Calculated properties

Calculations on Ga5Fe12V6Ge (011) [Cmmm, orthorhombic] with r²SCAN yield a surface energy per unit area of 2.29 J m⁻². Calculations on NaTcO5As (110) [Pna21, orthorhombic] with r²SCAN (remark: may be polar) yield a surface energy per unit area of 0.61 J m⁻². With r²SCAN, we obtain for V4N5 (100) [I4/m, tetragonal] a surface energy per unit area of 1.18 J m⁻². Calculations on SnTi3 (221) [Pm-3n, cubic] with r²SCAN yield a surface energy per unit area of 1.84 J m⁻². With r²SCAN, we obtain for the (201) surface of V8GaC4 [C2/m] a surface energy per unit area of 2.69 J m⁻². Calculations on Re2MoLa4LiO12 (11-2) [P-1, triclinic] with r²SCAN yield a surface energy per unit area of 1.36 J m⁻². Calculations on half-Heusler NiTiGe (110) [F-43m, cubic] (NSP calculation) with r²SCAN yield a surface energy per unit area of 2.40 J m⁻². Calculations on In2RuMnSc4 (100) [P4/mmm, tetragonal] with r²SCAN yield a surface energy per unit area of 1.21 J m⁻². With r²SCAN, we obtain for α-Al2O3 (11-23) a surface energy per unit area of 2.16 J m⁻². Experiment gives Al2O3 (R-3c) a mean surface energy of 1 J/m² (from equilibrium with liquid nickel, sessile drop). With r²SCAN, we obtain for Sn2Al3Nb15 (01-12) [R-3, rhombohedral] a surface energy per unit area of 2.00 J m⁻². Calculations on the (110) surface of CrTh2N3 [Immm] with r²SCAN yield a surface energy per unit area of 1.53 J m⁻². With r²SCAN, we obtain for Li3WO5H (01-1) [P1, triclinic] a surface energy per unit area of 0.49 J m⁻². Calculations on Ni6Fe6Mg2As7 (10-11) [P-6, hexagonal] with r²SCAN yield a surface energy per unit area of 1.09 J m⁻². Calculations on Mn4TiSc (01-12) [R3m, rhombohedral] with r²SCAN yield a surface energy per unit area of 1.89 J m⁻². Calculations on GaMn3Y2 (10-11) [R-3m, rhombohedral] with r²SCAN yield a surface energy per unit area of 1.53 J m⁻². Calculations on ordered GaSe0.75S0.25 (10-13) [P3m1, trigonal] with r²SCAN+rVV10 (remark: may be polar) yield a surface energy per unit area of 0.78 J m⁻². Calculations on CuIn4O12H9 (001) [P1, triclinic] with r²SCAN+rVV10 yield a surface energy per unit area of 1.01 J m⁻². With r²SCAN+rVV10, we obtain for the (210) surface of NaHgAs [Pnma] a surface energy per unit area of 0.49 J m⁻². With PBEsol, we obtain for Ni2WB2 (001) [C2/m, monoclinic] (NSP calculation) a surface energy per unit area of 2.35 J m⁻². With r²SCAN, we obtain for SnZnNa2O4 (001) [I-42m, tetragonal] a surface energy per unit area of 0.98 J m⁻². Calculations on PbSr2TeSe2 (112) [I4/mmm, tetragonal] with r²SCAN+rVV10 yield a surface energy per unit area of 0.53 J m⁻². Calculations on AuRb (100) [Fm-3m, cubic] with r²SCAN yield a surface energy per unit area of 0.12 J m⁻². Calculations on the (10-10) surface of AgAlO2 [P63/mmc] with r²SCAN yield a surface energy per unit area of 1.04 J m⁻². With r²SCAN, we obtain for Al3ZnMn2 (001) [Pmma, orthorhombic] a surface energy per unit area of 1.27 J m⁻².